DFT results

## Ni8B3C (P422, No. 89)
LDA results
remark: doubtful: it includes the strain energy of another functional's geometry
energy of mixing from Ni2B and Ni2C in the I4/mcm structure: -5.095 meV/atom

## Ni4BC (I422)
RPA@r²SCAN results
energy of mixing from Ni2B and Ni2C in the I4/mcm structure: 0.417 meV/atom